formula & space group & theory & electron effective mass m$_{n}$* (density of states) [mₑ] & electron effective density of states (Nc) at 300 K [cm⁻³] & E$_{CB2}$ − E$_{CB1}$ [eV] & hole mass [mₑ] & effective hole mass for density of states calculations [mₑ] & N$_{v}$ at 300 K [cm⁻³] \\
\hline
Ca1 Nb2 O7 Tl2 & C2/m & r²SCAN+rVV10 & 1.3 & 3.7e+19 & 0.11 & 1.1 & 1.7 & 5.6e+19 \\